{"compound": "RuIr(10-11) surface", "space_group": "#164", "system": "9.1 Å film", "method": "PBEsol", "surface energy [J/m²]": 3.7}
{"compound": "ZnTe", "space_group": "I-4m2", "system": "neutral Te interstitial, under +1.2% of biaxial strain in the (001) plane, 32-atom cell, Te-rich", "method": "PBE", "defect formation energy [eV]": 2.3}
{"compound": "NbWS4", "space_group": "#187", "system": "O_i (q = 0), 24-atom cell, from the pure elements", "method": "LDA", "remark": "doubtful: it includes the strain energy of another functional's geometry", "defect formation energy [eV]": -0.8}
{"compound": "TiGa3", "system": "(100) film, about 8 Å thick, with Ge for the outermost Ga", "method": "PBE", "work function [eV]": 4.1}